gaseous MoH2Cl2, name: dichlorodihydridomolybdenum | binary-encounter-Bethe (BEB) theory on G0W0 levels//ωB97X-D3(BJ) (remark: not checked against measurements) | electron-impact ionisation rate coefficient for Maxwellian electrons at kT = 2 eV: 3e-16 m³/s | electron-impact ionisation rate coefficient for Maxwellian electrons at kT = 3 eV: 2.7e-15 m³/s | electron-impact ionisation rate coefficient for Maxwellian electrons at kT = 5 eV: 1.8e-14 m³/s | electron-impact ionisation rate coefficient for Maxwellian electrons at kT = 10 eV: 9.5e-14 m³/s
gaseous AsH2(NEt2), name: (diethylamino)arsine | binary-encounter-Bethe (BEB) theory on G0W0 levels//ωB97X-D3(BJ) (remark: not checked against measurements) | electron-impact ionisation rate coefficient for Maxwellian electrons at kT = 2 eV: 5.9e-16 m³/s | electron-impact ionisation rate coefficient for Maxwellian electrons at kT = 3 eV: 4.4e-15 m³/s | electron-impact ionisation rate coefficient for Maxwellian electrons at kT = 5 eV: 2.8e-14 m³/s | electron-impact ionisation rate coefficient for Maxwellian electrons at kT = 10 eV: 1.4e-13 m³/s
gaseous PbOF2, name: difluorooxolead | binary-encounter-Bethe (BEB) theory on G0W0 levels//ωB97X-D3(BJ) (remark: not checked against measurements; too low, as an outer core shell is left out) | electron-impact ionisation rate coefficient for Maxwellian electrons at kT = 2 eV: 7e-17 m³/s | electron-impact ionisation rate coefficient for Maxwellian electrons at kT = 3 eV: 7.9e-16 m³/s | electron-impact ionisation rate coefficient for Maxwellian electrons at kT = 5 eV: 6.6e-15 m³/s | electron-impact ionisation rate coefficient for Maxwellian electrons at kT = 10 eV: 4.1e-14 m³/s
gaseous Si(allyl)Cl3, name: (allyl)trichlorosilane | binary-encounter-Bethe (BEB) theory on G0W0 levels//ωB97X-D3(BJ) (remark: not checked against measurements) | electron-impact ionisation rate coefficient for Maxwellian electrons at kT = 2 eV: 3.6e-16 m³/s | electron-impact ionisation rate coefficient for Maxwellian electrons at kT = 3 eV: 3.4e-15 m³/s | electron-impact ionisation rate coefficient for Maxwellian electrons at kT = 5 eV: 2.5e-14 m³/s | electron-impact ionisation rate coefficient for Maxwellian electrons at kT = 10 eV: 1.4e-13 m³/s
gaseous Ta(NtBu)(NEtMe), name: (tert-butylimido)(ethylmethylamido)tantalum | binary-encounter-Bethe (BEB) theory on Hartree-Fock orbitals with an ωB97M-V threshold (remark: not checked against measurements) | electron-impact ionisation rate coefficient for Maxwellian electrons at kT = 2 eV: 2.7e-15 m³/s | electron-impact ionisation rate coefficient for Maxwellian electrons at kT = 3 eV: 1.2e-14 m³/s | electron-impact ionisation rate coefficient for Maxwellian electrons at kT = 5 eV: 5.3e-14 m³/s
gaseous FeF, name: iron monofluoride | binary-encounter-Bethe (BEB) theory on G0W0 levels//ωB97X-D3(BJ) (remark: not checked against measurements; a ground state's spin is unsure) | electron-impact ionisation rate coefficient for Maxwellian electrons at kT = 2 eV: 2.7e-16 m³/s | electron-impact ionisation rate coefficient for Maxwellian electrons at kT = 3 eV: 1.6e-15 m³/s | electron-impact ionisation rate coefficient for Maxwellian electrons at kT = 5 eV: 8.2e-15 m³/s | electron-impact ionisation rate coefficient for Maxwellian electrons at kT = 10 eV: 3.7e-14 m³/s
gaseous Ni(PH3), name: (phosphine)nickel | binary-encounter-Bethe (BEB) theory on Hartree-Fock orbitals with an ωB97M-V threshold (remark: not checked against measurements; its ionization threshold is unsure) | electron-impact ionisation rate coefficient for Maxwellian electrons at kT = 2 eV: 1.1e-15 m³/s | electron-impact ionisation rate coefficient for Maxwellian electrons at kT = 3 eV: 5e-15 m³/s | electron-impact ionisation rate coefficient for Maxwellian electrons at kT = 5 eV: 2.1e-14 m³/s | electron-impact ionisation rate coefficient for Maxwellian electrons at kT = 10 eV: 8e-14 m³/s
gaseous HfH2F, name: fluorodihydridohafnium | binary-encounter-Bethe (BEB) theory on G0W0 levels//ωB97X-D3(BJ) (remark: not checked against measurements; a structure keeps a stray imaginary mode) | electron-impact ionisation rate coefficient for Maxwellian electrons at kT = 2 eV: 4.3e-16 m³/s | electron-impact ionisation rate coefficient for Maxwellian electrons at kT = 3 eV: 2.7e-15 m³/s | electron-impact ionisation rate coefficient for Maxwellian electrons at kT = 5 eV: 1.4e-14 m³/s | electron-impact ionisation rate coefficient for Maxwellian electrons at kT = 10 eV: 5.9e-14 m³/s